Calculated properties

At the r2SCAN+rVV10 level, ordered CdTe0.8Se0.2 [I-4, No. 82] shows a net magnetic moment μ of 0.00 μB per atom. According to r²SCAN, the (001) surface of Ho5Tl2Sb2 [Cmce] has a surface energy per unit area of 1.03 J m⁻². According to Boltzmann equation in r2SCAN+rVV10, Ba2MgAs2 [Ibam, No. 72] has a fractional contribution of intermode tunnelling to κ_ph at T = 300 K from the phonon Boltzmann equation in r2SCAN of 8.19 %, a maximum-to-minimum directional phonon thermal conductivity ratio at 300 K from vdW-corrected r²SCAN of 1.58, a smallest principal value of the lattice thermal conductivity tensor at 300 K from r²SCAN with van der Waals interactions of 1.30 W/(m K), an average frequency-normalised phonon broadening at 300 K from r2SCAN including dispersion interactions of 2.4 % and a lattice thermal conductivity (κ_xx + κ_yy + κ_zz)/3 at 300 K (r2SCAN, BTE) of 1.60 W/(m K). At the r²SCAN level, the (112) surface of Pd8In2Sb [P4/mmm] shows a surface energy per unit area of 1.34 J m⁻².